Relaxed structures from a DFT study of interstitial O near the interface of amorphous Al2O3 on amorphous In3GaZn2O8

They can include metastable forms and reference structures, such as a clean host or a free molecule. Learned potentials proposed many of the starting structures, and made any amorphous part.

A periodic cell (Al52Ga10In30O159Zn20, charge -1, net moment 1 μB), relaxed in r2SCAN:
271
Lattice="11 0 0 0 11 0 0 0 26.1985" pbc="T T T"
O 0.261 10.304 0.204
In 8.275 3.505 0.3
O 7.496 9.476 0.282
O 5.503 7.051 0.404
In 2.55 3.662 0.612
Zn 3.463 0.311 0.681
Zn 6.786 0.211 0.797
O 9.251 5.197 0.939
Ga 5.709 5.213 1.015
O 6.001 3.206 1.127
In 3.484 7.437 1.149
O 1.373 8.027 1.099
In 9.406 9.31 1.098
In 10.962 6.433 1.173
O 3.834 5.18 1.419
Zn 10.967 2.426 1.602
O 9.098 2.287 1.735
O 3.395 1.968 1.847
O 3.314 9.681 1.778
Zn 1.354 9.872 1.997
O 9.405 7.577 2.394
O 5.862 0.107 2.481
O 1.331 3.483 2.48
O 0.852 0.779 2.599
Zn 8.48 5.741 2.639
O 8.848 10.595 2.643
O 6.547 5.692 2.682
In 5.325 2.123 2.785
O 4.003 7.248 3.178
Ga 2.273 1.785 3.391
Zn 4.083 5.176 3.409
Zn 8.833 2.769 3.549
O 0.596 6.53 3.459
Ga 10.337 0.129 3.578
In 4.29 9.588 3.593
O 0.219 9.453 3.654
O 7.136 2.002 3.961
O 9.448 4.55 3.971
Ga 10.203 7.739 4.083
O 4.688 3.538 4.191
In 0.646 4.475 4.249
Zn 2.322 7.158 4.236
In 7.266 10.73 4.174
O 3.502 0.502 4.253
O 6.132 8.961 4.255
In 6.379 6.907 4.519
O 10.031 1.565 4.635
O 2.629 5.336 4.832
O 1.763 2.62 4.985
O 8.526 7.153 4.996
O 2.946 8.749 5.192
Zn 1.175 9.507 5.371
In 6.287 2.912 5.633
O 8.851 10.2 5.598
O 6.835 5.022 5.656
O 10.853 8.08 5.868
O 6.311 0.524 5.987
Zn 4.259 0.565 6.021
In 8.947 5.042 6.02
In 3.091 3.921 6.21
O 0.092 4.878 6.252
O 5.156 6.958 6.262
In 9.153 1.089 6.488
Zn 1.174 1.599 6.543
O 4.497 2.429 6.632
O 8.127 2.991 6.748
In 8.868 8.419 6.817
O 1.195 10.661 6.867
Zn 0.394 6.578 7.051
In 3.885 8.293 7.099
Zn 5.85 5.503 7.302
O 10.623 1.935 7.589
O 9.362 6.451 7.646
O 4.273 10.339 7.598
O 2.104 2.867 7.777
O 1.783 7.778 7.863
O 7.167 8.762 7.987
In 6.407 10.777 7.983
O 4.16 4.756 8.085
Ga 0.936 9.487 8.223
O 8.334 0.568 8.378
In 3.984 2.573 8.715
In 7.774 2.788 8.849
O 10.177 9.183 8.798
O 5.938 1.731 8.913
O 6.827 4.841 8.901
In 0.384 3.031 9.132
Zn 8.641 5.609 9.234
O 4.361 8.059 9.228
O 9.443 3.861 9.702
Zn 2.301 7.507 9.8
In 6.563 8.184 9.909
O 1.806 9.673 9.851
In 3.941 10.127 9.864
O 3.252 1.098 10.022
In 4.84 5.211 10.048
In 9.288 0.068 10.135
O 6.059 10.227 10.19
Ga 10.168 8.057 10.335
O 10.845 1.364 10.435
O 1.86 3.745 10.406
O 8.512 7.21 10.4
O 0.544 6.91 10.603
Zn 1.492 0.452 10.693
O 4.647 3.261 10.731
Zn 5.966 1.622 10.911
O 7.963 1.655 10.868
O 3.217 6.319 11.054
O 6.025 6.51 11.145
O 9.867 9.519 11.516
Ga 3.02 2.755 11.585
In 9.253 2.923 11.844
In 1.448 5.318 11.839
O 3.729 9.534 12.015
Zn 7.889 6.373 12.123
O 2.115 1.3 12.348
In 4.494 7.481 12.3
O 10.868 3.985 12.395
O 7.948 4.511 12.558
O 5.306 1.235 12.677
O 6.253 8.576 12.667
Zn 5.525 10.351 12.778
O 2.915 4.091 12.863
O 10.031 1.401 13.323
Ga 9.93 8.96 13.293
O 8.707 7.559 13.478
Ga 0.85 1.433 13.633
O 0.634 8.377 13.731
In 2.469 9.461 13.664
O 0.902 5.668 13.984
O 3.416 7.508 14.018
Al 10.968 4.215 14.118
Ga 5.887 2.06 14.189
O 5.679 3.905 14.235
Al 7.54 4.209 14.252
O 7.699 2.407 14.449
Zn 3.843 4.511 14.387
In 7.136 8.496 14.571
O 1.325 10.943 14.605
O 0.944 2.895 14.748
O 6.362 10.45 14.652
O 9.422 9.911 14.819
O 9.441 4.501 14.949
Al 0.759 7.078 14.94
In 9.142 1.076 15.218
O 7.284 5.689 15.335
O 3.058 9.363 15.732
O 10.21 7.232 15.843
O 5.242 1.561 15.907
O 4.052 5.752 15.943
Al 8.982 5.936 15.921
Al 3.641 7.615 15.873
O 5.624 7.654 15.935
O 1.919 6.862 16.22
Al 6.149 0.054 16.273
O 2.999 3.527 16.325
Al 9.767 8.937 16.302
Al 1.818 10.506 16.308
Al 5.784 5.826 16.39
Al 1.226 2.648 16.508
O 8.078 8.451 16.61
O 10.395 2.067 16.696
O 7.834 0.38 16.778
Al 2.379 5.197 16.764
O 2.032 1.14 16.899
Al 4.538 2.848 16.952
O 0.278 9.683 16.968
O 0.651 4.307 17.103
O 5.752 4.147 17.218
O 5.492 9.829 17.349
Al 9.791 3.556 17.461
O 8.899 5.126 17.491
Al 6.529 8.265 17.473
O 8.058 2.849 17.833
O 3.865 7.743 17.89
O 6.637 6.374 17.961
Al 7.289 4.426 18.104
O 2.562 10.238 18.195
Al 7.913 1.193 18.348
Al 4.089 9.419 18.338
O 4.19 1.991 18.428
O 2.55 5.322 18.525
Al 2.518 1.122 18.733
Al 0.845 9.585 18.712
O 1.411 2.563 18.861
O 6.464 0.582 19.141
Al 1.108 4.36 19.144
Al 2.802 6.971 19.075
O 6.827 8.536 19.217
O 10.172 3.478 19.26
O 1.374 7.979 19.254
O 10.17 9.058 19.32
O 9.32 0.852 19.379
O 0.021 5.729 19.521
O 0.78 0.195 19.589
Al 10.872 1.834 19.583
Al 7.205 6.828 19.677
Al 5.049 1.482 19.923
O 7.538 4.671 19.863
Al 10.673 7.418 19.973
Al 9.419 5.031 20.053
O 8.906 6.8 20.078
O 4.513 9.505 20.062
Al 6.318 9.934 20.293
Al 9.456 10.322 20.287
O 3.328 0.896 20.405
O 3.514 6.729 20.675
O 5.881 2.81 20.89
O 5.977 6.309 20.851
O 1.785 4.253 20.958
O 7.937 10.163 21.069
Al 6.128 4.572 21.248
O 0.366 1.888 21.338
O 5.575 0.351 21.374
Al 0.909 0.186 21.495
Al 3.76 10.454 21.467
O 2.029 9.84 21.589
Al 2.917 5.412 21.67
O 0.143 7.403 21.688
Al 4.925 7.454 21.75
O 9.769 4.686 21.776
O 10.375 10.385 21.77
O 6.161 8.734 21.944
Al 6.404 1.682 22.221
Al 1.336 3.037 22.188
O 4.317 4.463 22.216
Al 1.7 8.145 22.439
Al 0.169 5.752 22.623
O 3.582 8.364 22.648
Al 7.558 9.482 22.647
O 8.1 2.119 22.666
O 7.139 4.739 22.755
O 1.938 6.297 22.818
Al 8.677 3.841 22.878
O 2.683 2.24 23.04
O 3.983 10.959 23.245
O 0.675 4.059 23.407
O 0.887 0.372 23.547
Al 4.052 3.244 23.483
O 5.175 6.629 23.514
O 8.99 8.85 23.478
Al 10.457 9.989 23.481
O 6.988 10.943 23.619
O 5.559 2.322 23.651
O 0.734 8.771 23.906
Al 2.564 0.628 24.053
Al 6.556 5.727 24.123
O 10.231 5.997 24.105
Al 8.239 1.175 24.207
Al 4.155 7.887 24.234
Al 5.327 10.753 24.355
O 9.162 3.659 24.541
Al 9.312 7.401 24.512
O 9.675 0.278 24.555
O 7.57 7.053 24.789
O 5.383 9.052 24.826
Al 10.858 4.219 24.969
O 3.995 3.428 25.249
Al 0.281 0.843 25.346
O 2.86 7.677 25.338
O 2.659 10.171 25.309
O 6.453 4.585 25.467
O 7.387 1.761 25.629
Al 5.646 2.619 25.562
Al 1.373 8.828 25.599
O 2.095 1.288 25.665
O 5.106 0.766 25.806
O 10.994 2.525 25.832
Al 6.58 8.169 25.808
O 10.128 7.909 25.953
O 0.978 4.971 26.178

A periodic cell (Al52Ga10In30O159Zn20), relaxed in r2SCAN:
271
Lattice="11 0 0 0 11 0 0 0 26.1985" pbc="T T T"
O 7.511 9.498 0.301
O 0.258 10.133 0.253
In 8.23 3.538 0.354
O 5.486 7.151 0.495
In 2.526 3.763 0.647
Zn 3.558 0.337 0.775
Zn 6.87 0.259 0.81
O 9.178 5.214 0.988
Ga 5.712 5.286 1.016
O 5.999 3.248 1.125
O 1.334 7.769 1.081
In 3.467 7.444 1.207
In 9.352 9.152 1.151
O 3.848 5.211 1.45
In 0.057 6.078 1.388
Zn 0.027 2.422 1.621
O 9.156 2.269 1.693
O 3.276 9.668 1.783
O 3.297 2.045 1.91
Zn 1.338 9.758 1.968
O 1.027 3.971 2.269
O 5.832 0.141 2.449
O 9.454 7.494 2.424
O 0.866 0.81 2.582
O 8.851 10.557 2.627
O 6.507 5.696 2.719
Zn 8.441 5.729 2.718
In 5.35 2.158 2.772
O 3.98 7.266 3.228
Zn 4.15 5.186 3.445
Ga 2.345 1.577 3.482
Zn 8.871 2.748 3.524
Ga 10.338 0.111 3.552
O 0.603 6.538 3.586
O 0.25 9.451 3.638
In 4.286 9.498 3.618
O 7.165 1.993 3.942
O 9.438 4.531 4.009
Ga 10.208 7.733 4.135
O 4.726 3.523 4.196
O 6.166 8.952 4.21
In 7.267 10.736 4.174
O 3.519 0.389 4.307
In 0.653 4.458 4.302
Zn 2.33 7.132 4.343
O 10.046 1.54 4.618
In 6.416 6.915 4.581
O 2.669 5.297 4.833
O 1.771 2.608 4.897
O 8.545 7.153 5.023
O 2.95 8.737 5.247
Zn 1.183 9.51 5.391
In 6.307 2.896 5.635
O 8.854 10.19 5.593
O 6.848 5.019 5.672
O 10.858 8.107 5.903
O 6.329 0.515 5.991
Zn 4.294 0.539 6.072
In 8.961 5.007 6.066
In 3.116 3.928 6.242
O 0.12 4.877 6.288
O 5.162 6.956 6.283
In 9.171 1.073 6.491
Zn 1.173 1.617 6.528
O 4.505 2.413 6.622
O 8.127 2.975 6.749
In 8.884 8.429 6.866
O 1.163 10.682 6.873
Zn 0.391 6.586 7.088
In 3.896 8.276 7.155
Zn 5.867 5.498 7.323
O 10.614 2.04 7.519
O 4.293 10.324 7.623
O 9.37 6.437 7.661
O 2.12 2.847 7.758
O 1.793 7.778 7.879
O 7.171 8.754 8.015
In 6.433 10.771 8.008
O 4.167 4.746 8.083
Ga 0.937 9.489 8.229
O 8.364 0.565 8.386
In 3.997 2.559 8.719
O 10.18 9.159 8.79
O 5.952 1.728 8.908
In 7.785 2.785 8.86
O 6.832 4.833 8.912
In 0.382 3.03 9.131
Zn 8.641 5.606 9.26
O 4.378 8.056 9.264
O 9.444 3.859 9.718
Zn 2.287 7.517 9.832
O 1.812 9.665 9.853
In 3.951 10.127 9.886
O 3.254 1.092 10.015
In 6.573 8.194 9.962
In 4.83 5.212 10.061
In 9.268 0.072 10.177
O 6.076 10.244 10.198
Ga 10.166 8.053 10.342
O 10.853 1.343 10.385
O 1.854 3.744 10.401
O 8.511 7.206 10.415
O 0.536 6.901 10.611
Zn 1.494 0.445 10.69
O 4.643 3.256 10.722
Zn 5.965 1.625 10.918
O 7.959 1.666 10.878
O 3.211 6.316 11.06
O 6.026 6.492 11.164
O 9.859 9.516 11.517
Ga 3.016 2.752 11.583
In 9.239 2.935 11.872
In 1.44 5.311 11.854
O 3.73 9.536 12.011
Zn 7.888 6.37 12.143
O 2.105 1.3 12.337
In 4.496 7.478 12.306
O 10.857 3.989 12.424
O 7.96 4.519 12.598
O 6.261 8.59 12.637
O 5.287 1.245 12.677
Zn 5.513 10.36 12.779
O 2.916 4.089 12.856
O 10.023 1.395 13.308
Ga 9.923 8.962 13.298
O 8.701 7.562 13.485
Ga 0.842 1.44 13.626
O 0.626 8.377 13.718
In 2.458 9.469 13.652
O 0.9 5.669 14
O 3.404 7.525 14.006
Ga 5.876 2.059 14.194
O 5.673 3.903 14.238
Al 10.964 4.219 14.152
Al 7.521 4.204 14.28
O 7.694 2.402 14.447
Zn 3.832 4.485 14.396
In 7.13 8.512 14.561
O 6.346 10.46 14.64
O 1.31 10.943 14.588
O 0.946 2.89 14.747
O 9.401 9.915 14.816
Al 0.751 7.09 14.939
O 9.45 4.481 15.034
In 9.139 1.074 15.216
O 7.278 5.686 15.351
O 3.068 9.386 15.717
O 10.205 7.245 15.844
O 5.231 1.573 15.917
O 4.041 5.769 15.918
Al 8.966 5.965 15.947
Al 3.635 7.635 15.858
O 5.618 7.669 15.917
O 1.917 6.895 16.212
Al 6.136 0.064 16.261
O 3.001 3.541 16.312
Al 9.758 8.947 16.302
Al 1.819 10.52 16.287
Al 5.764 5.842 16.387
Al 1.235 2.655 16.514
O 8.07 8.444 16.604
O 10.398 2.062 16.687
Al 2.376 5.221 16.732
O 7.817 0.382 16.775
O 2.056 1.148 16.875
O 0.278 9.695 16.938
Al 4.522 2.853 16.969
O 0.649 4.334 17.056
O 5.722 4.167 17.223
O 5.488 9.846 17.342
Al 9.77 3.582 17.375
O 8.883 5.163 17.526
Al 6.515 8.281 17.462
O 8.035 2.872 17.768
O 3.866 7.759 17.874
O 6.608 6.397 17.961
Al 7.263 4.439 18.094
O 2.554 10.251 18.183
Al 7.879 1.228 18.327
Al 4.079 9.436 18.314
O 4.17 2.012 18.46
O 2.548 5.343 18.489
Al 2.505 1.129 18.723
Al 0.836 9.595 18.677
O 1.403 2.583 18.798
Al 1.098 4.385 19.079
Al 2.793 6.986 19.05
O 6.435 0.633 19.159
O 10.164 3.493 19.175
O 1.361 7.993 19.227
O 6.811 8.571 19.21
O 9.295 0.875 19.338
O 10.146 9.08 19.27
O 0.761 0.217 19.528
Al 10.846 1.855 19.506
O 0.018 5.749 19.468
Al 7.189 6.867 19.66
O 7.517 4.658 19.852
Al 10.646 7.433 19.912
Al 5.017 1.524 19.974
Al 9.407 5.032 19.953
O 8.891 6.803 20.017
O 4.497 9.543 20.038
Al 9.416 10.341 20.232
Al 6.289 9.985 20.268
O 3.273 0.911 20.442
O 3.517 6.749 20.654
O 1.809 4.285 20.894
O 6.003 6.339 20.872
O 5.856 2.843 20.957
O 7.906 10.216 21.042
O 0.365 1.908 21.264
Al 6.2 4.599 21.253
Al 0.894 0.202 21.413
O 5.533 0.388 21.405
O 1.984 9.832 21.534
Al 3.732 10.425 21.459
O 0.077 7.45 21.632
O 9.796 4.651 21.653
Al 2.893 5.455 21.66
Al 4.922 7.476 21.741
O 10.343 10.43 21.712
O 6.112 8.807 21.944
Al 1.31 3.086 22.083
Al 6.447 1.693 22.269
O 4.303 4.559 22.276
Al 1.63 8.17 22.381
Al 0.061 5.783 22.538
O 3.531 8.385 22.598
Al 7.501 9.591 22.631
O 8.119 2.256 22.672
O 7.176 4.811 22.8
O 1.837 6.32 22.772
Al 8.774 4.003 22.941
O 2.673 2.364 23.012
O 0.609 4.057 23.331
O 3.93 10.909 23.3
Al 10.389 10.03 23.407
O 0.92 0.382 23.452
Al 4.062 3.331 23.502
O 5.177 6.747 23.517
O 8.908 8.926 23.47
O 7.013 0.094 23.587
O 5.518 2.329 23.686
O 9.851 5.942 23.832
Al 2.566 0.803 23.871
O 0.608 8.77 23.864
Al 6.526 5.811 24.121
Al 8.408 1.407 24.237
Al 4.134 8.037 24.195
Al 5.364 10.87 24.343
Al 9.215 7.422 24.429
O 9.752 0.319 24.579
O 9.283 3.389 24.588
O 7.512 7.12 24.848
O 5.388 9.156 24.826
Al 0.006 3.893 24.954
O 3.939 3.391 25.288
O 2.976 7.215 25.294
O 2.726 8.745 25.333
Al 0.444 0.642 25.362
O 6.417 4.655 25.469
O 2.274 0.605 25.563
O 7.391 1.809 25.644
Al 5.628 2.626 25.578
Al 0.857 8.533 25.648
Al 6.532 8.241 25.828
O 5.131 0.79 25.853
O 0.4 2.361 25.852
O 10.156 7.833 25.862
O 0.959 4.968 25.984

A periodic cell (Al52Ga10In30O159Zn20), relaxed in r2SCAN:
271
Lattice="11 0 0 0 11 0 0 0 26.1985" pbc="T T T"
O 0.309 10.085 0.242
O 7.519 9.482 0.281
In 8.237 3.527 0.353
In 2.528 3.738 0.646
O 5.497 7.168 0.629
Zn 6.919 0.248 0.842
Zn 3.573 0.336 0.784
O 9.187 5.199 1.006
Ga 5.705 5.27 1.046
O 5.96 3.214 1.144
In 9.371 9.118 1.129
In 3.424 7.463 1.155
O 1.273 7.727 1.187
O 3.824 5.222 1.415
In 0.063 6.016 1.443
Zn 0.02 2.413 1.633
O 9.148 2.26 1.7
O 3.249 9.68 1.773
O 3.273 2.039 1.917
Zn 1.315 9.737 1.984
O 1.006 3.979 2.279
O 5.825 0.127 2.445
O 9.412 7.49 2.441
O 0.842 0.798 2.585
O 8.831 10.546 2.592
Zn 8.427 5.723 2.722
In 5.32 2.14 2.793
O 6.495 5.645 2.755
O 3.918 7.261 3.197
Zn 4.112 5.195 3.428
Ga 10.304 0.101 3.543
Ga 2.324 1.552 3.483
Zn 8.845 2.747 3.526
O 0.551 6.513 3.638
O 0.218 9.445 3.648
In 4.263 9.467 3.602
O 7.143 1.983 3.945
O 9.418 4.52 4.023
Ga 10.173 7.731 4.146
O 4.696 3.532 4.204
O 6.142 8.931 4.207
In 7.245 10.715 4.166
O 3.524 0.38 4.293
In 0.628 4.434 4.331
Zn 2.291 7.125 4.326
O 10.024 1.533 4.61
In 6.403 6.897 4.586
O 2.641 5.291 4.833
O 1.758 2.589 4.896
O 8.521 7.144 5.044
O 2.932 8.724 5.241
Zn 1.164 9.497 5.388
In 6.3 2.89 5.637
O 8.841 10.18 5.576
O 6.833 5.006 5.687
O 10.836 8.106 5.918
O 6.323 0.499 5.988
Zn 4.288 0.52 6.062
In 8.944 5.007 6.077
In 3.13 3.909 6.213
O 0.096 4.853 6.32
O 5.146 6.946 6.285
In 9.156 1.063 6.481
Zn 1.174 1.599 6.531
O 4.502 2.393 6.619
O 8.123 2.966 6.75
In 8.869 8.428 6.872
O 1.181 10.668 6.87
Zn 0.376 6.576 7.088
In 3.88 8.27 7.147
Zn 5.855 5.494 7.331
O 10.613 1.989 7.531
O 4.283 10.315 7.619
O 2.115 2.85 7.741
O 9.357 6.44 7.671
O 1.782 7.77 7.879
O 7.157 8.751 8.018
In 6.418 10.768 8.006
O 4.163 4.734 8.085
Ga 0.931 9.482 8.225
O 8.351 0.554 8.377
In 3.988 2.561 8.713
O 10.172 9.167 8.793
O 5.942 1.725 8.903
In 7.777 2.78 8.856
O 6.827 4.828 8.919
In 0.38 3.037 9.109
Zn 8.633 5.605 9.266
O 4.366 8.055 9.262
O 9.442 3.858 9.703
Zn 2.288 7.513 9.826
O 1.801 9.666 9.851
In 3.939 10.127 9.879
O 3.242 1.093 10.005
In 6.564 8.196 9.964
In 4.832 5.204 10.063
In 9.274 0.071 10.158
O 6.061 10.246 10.199
Ga 10.163 8.055 10.341
O 10.843 1.362 10.393
O 1.853 3.742 10.388
O 8.507 7.211 10.415
O 0.534 6.904 10.608
Zn 1.481 0.45 10.676
O 4.641 3.249 10.722
Zn 5.962 1.617 10.911
O 7.957 1.662 10.867
O 3.211 6.314 11.059
O 6.022 6.493 11.165
O 9.863 9.522 11.512
Ga 3.011 2.749 11.574
In 9.248 2.933 11.847
In 1.44 5.311 11.839
O 3.728 9.538 12.009
Zn 7.89 6.371 12.139
O 2.103 1.295 12.328
In 4.492 7.482 12.301
O 10.857 3.998 12.405
O 7.958 4.515 12.575
O 6.259 8.594 12.633
O 5.291 1.245 12.675
O 2.911 4.086 12.848
Zn 5.511 10.361 12.776
O 10.018 1.4 13.299
Ga 9.927 8.969 13.29
O 8.705 7.568 13.48
Ga 0.836 1.44 13.61
In 2.459 9.476 13.649
O 0.629 8.385 13.719
O 0.906 5.672 13.996
O 3.404 7.532 14.005
Al 10.962 4.225 14.131
Ga 5.88 2.067 14.185
O 5.678 3.912 14.23
Al 7.531 4.213 14.262
O 7.694 2.411 14.447
Zn 3.841 4.502 14.374
In 7.133 8.516 14.553
O 6.338 10.458 14.648
O 1.313 10.954 14.586
O 0.941 2.894 14.728
O 9.412 9.927 14.808
Al 0.755 7.093 14.934
O 9.444 4.496 14.995
In 9.136 1.08 15.207
O 7.282 5.708 15.325
O 3.062 9.389 15.718
O 10.208 7.253 15.841
O 5.235 1.582 15.908
O 4.051 5.776 15.91
Al 8.974 5.966 15.926
Al 3.638 7.642 15.854
O 5.617 7.69 15.917
O 1.919 6.892 16.212
Al 6.129 0.07 16.265
O 3.006 3.542 16.288
Al 9.765 8.959 16.294
Al 1.82 10.528 16.28
Al 5.778 5.86 16.373
Al 1.232 2.655 16.486
O 8.075 8.474 16.593
O 10.397 2.067 16.676
Al 2.379 5.212 16.714
O 7.812 0.394 16.775
O 2.057 1.156 16.877
Al 4.539 2.879 16.945
O 0.282 9.715 16.94
O 0.652 4.322 17.052
O 5.742 4.187 17.209
Al 9.781 3.578 17.392
O 5.477 9.861 17.367
O 8.893 5.159 17.502
Al 6.528 8.303 17.455
O 8.043 2.877 17.795
O 6.637 6.424 17.932
O 3.859 7.759 17.875
Al 7.277 4.451 18.093
O 2.573 10.267 18.205
Al 7.896 1.227 18.33
Al 4.081 9.422 18.348
O 4.196 2.047 18.442
O 2.549 5.326 18.472
Al 2.536 1.149 18.706
Al 0.832 9.616 18.679
O 1.42 2.58 18.824
Al 2.748 6.978 19.006
Al 1.104 4.381 19.086
O 6.448 0.632 19.163
O 10.183 3.497 19.186
O 1.343 8.005 19.196
O 6.838 8.595 19.202
O 9.312 0.886 19.346
O 10.146 9.09 19.275
Al 10.868 1.856 19.531
O 0.029 5.755 19.467
O 0.761 0.208 19.565
Al 7.218 6.874 19.63
O 7.526 4.705 19.849
Al 10.657 7.443 19.915
Al 5.052 1.568 19.953
Al 9.42 5.04 19.97
O 8.911 6.817 20.031
O 4.506 9.436 20.113
Al 9.454 10.358 20.249
Al 6.336 10.005 20.283
O 3.327 0.918 20.397
O 3.439 6.784 20.623
O 5.95 6.39 20.763
O 5.878 2.879 20.946
O 1.817 4.306 20.909
O 7.944 10.253 21.058
O 0.386 1.907 21.285
Al 6.172 4.662 21.265
O 5.543 0.417 21.398
Al 0.905 0.196 21.46
Al 4.852 7.661 21.494
Al 3.766 10.499 21.456
O 0.114 7.447 21.636
O 2.042 9.85 21.556
O 9.812 4.64 21.66
Al 2.899 5.484 21.676
O 10.37 10.399 21.743
O 6.136 8.865 21.904
Al 1.331 3.094 22.092
Al 6.456 1.731 22.264
O 4.319 4.575 22.26
Al 1.651 8.168 22.401
Al 0.071 5.777 22.557
O 3.539 8.31 22.643
Al 7.534 9.588 22.634
O 8.139 2.228 22.684
O 7.185 4.778 22.808
O 1.845 6.312 22.824
Al 8.789 3.983 22.948
O 2.712 2.371 22.998
O 5.482 6.748 23.111
O 0.621 4.048 23.346
O 3.951 10.896 23.305
Al 10.408 9.991 23.44
O 0.951 0.404 23.454
Al 4.086 3.357 23.51
O 8.924 8.89 23.477
O 7.028 0.061 23.612
O 5.542 2.352 23.686
O 9.83 5.931 23.824
Al 2.598 0.82 23.88
O 0.69 8.799 23.887
Al 8.416 1.368 24.249
Al 6.541 5.749 24.175
Al 4.012 8.055 24.285
O 4.697 6.38 24.355
Al 5.385 10.823 24.357
Al 9.186 7.39 24.457
O 9.775 0.29 24.593
O 9.303 3.372 24.596
O 5.354 9.102 24.831
O 7.485 7.093 24.895
Al 0.023 3.865 24.968
O 3.954 3.369 25.294
Al 0.478 0.611 25.373
O 2.734 8.152 25.431
O 6.505 4.602 25.528
O 2.304 0.605 25.564
Al 5.636 2.59 25.596
O 7.406 1.78 25.66
Al 0.93 8.436 25.667
O 5.144 0.761 25.847
O 10.181 7.806 25.844
O 0.418 2.338 25.869
Al 6.503 8.216 25.873
O 0.976 4.96 25.982
